{"compound": "OH-covered a-SiO2 with 4.1 OH sites per nm²", "system": "reaction O-H* + SiMe4 → O-SiMe3* + CH4 (first ligand exchange), lateral cell size 1.45 nm²", "method": "HSE06-D3(BJ)//r²SCAN+rVV10 with a CCSD(T) cluster correction", "remark": "not checked against measurements; one patch of a glass that a learned potential made; the reference surface relaxed to a lower form", "adsorption energy before reaction (negative if bound) [eV]": -0.69, "reaction energy (from the separated reactants to the separated products) [eV]": -1.61, "reaction energy (from the separated reactants to the adsorbed products, before desorption) [eV]": -1.86, "desorption energy of the gaseous product [eV]": 0.26}